calcium scandium hafnium oxide CaSc₂HfO₆ (R3̄); GGA-PBEsol; cell volume per atom 13.8 Å^3/atom